With PBEsol+DMFT, we obtain for the iron indium silicide Fe6InSi (P-6m2, hexagonal) a largest long-lived d-shell local moment in the paramagnetic state of 1.530 μB, a largest instantaneous d-shell magnetic moment of 2.202 μB and a quasi-particle mass in units of the bare band mass of 3.883.

With PBEsol+DMFT, we obtain for Mn3Sn intermetallic (Pm-3n, cubic) (remark: not the ground state) a largest long-lived d-shell local moment in the paramagnetic state of 3.506 μB and a largest instantaneous d-shell magnetic moment of 3.655 μB.

With BEEF-vdW, we obtain for Ca3Cu2Hg2P4 (P-3m1) an atomic volume of 21 Å³/atom.

With mBEEF, we obtain for Sr2PtPd3Ga4 intermetallic (P-4m2, tetragonal) a D(E) averaged from about 0.2 eV below to about 0.2 eV above EF of 0.548 states/eV per atom.

Calculations on Co4AgAl5 (P4/mmm) with LAK (remark: doubtful) yield a D(E) averaged from about 0.2 eV below to about 0.2 eV above EF of 0.430 states/eV per atom.

With DFT (PBEsol), we obtain for Sr2NCl (strontium nitride chloride) (R-3m, rhombohedral) an electron band mass of 0.53 m₀.

Calculations on Hg2GeTe4 (I-42m, tetragonal) with HSE06 hybrid DFT yield an a-axis length of 6.494 Å, a unit-cell parameter c of 11.69 Å, a mass per unit volume of 6.628 g/cm3 and an average nearest-neighbor distance of 2.667 Å.

Calculations on BaZn2Bi2 (P-3m1) with PET-OMAD-S (machine-learned potential) yield an atomic volume of 30 Å³/atom.

With HSE06 hybrid DFT, we obtain for CsAgO (I4/mmm) a calculated minimum vertical band gap of 2.716 eV, a Hill-averaged shear modulus GH of 8.60 GPa, a VRH-averaged elastic modulus E of 22.95 GPa, a single-crystal elastic constant C11 of 38.46 GPa, a single-crystal elastic constant C12 of 15.40 GPa and a single-crystal elastic constant C13 of 15.11 GPa.

Calculations on FeIr4 intermetallic (C2/m, monoclinic) with optB88-vdW yield a D(E) averaged from about 0.4 eV below to about 0.4 eV above EF of 0.999 states/eV per atom and a largest on-site spin moment of 2.260 μB.

With SevenNet-0 (machine-learned potential), we obtain for CdSn3Se2Te2 (R3m, rhombohedral) a single-crystal elastic constant C11 of 46.71 GPa, a single-crystal elastic constant C12 of 37.14 GPa, a single-crystal elastic constant C13 of 24.38 GPa, a single-crystal elastic constant C33 of 37.43 GPa and a single-crystal elastic constant C44 of 7.04 GPa.

Calculations on CuGaTeS (Cc, monoclinic) (biaxially strained by +2% in the (001) plane) with PET-MAD-S 1.6 (machine-learned potential) yield an elastic strain energy of 4.082 meV atom⁻¹ and a mean in-plane stress σ∥ (positive = tensile) of 1.417 GPa.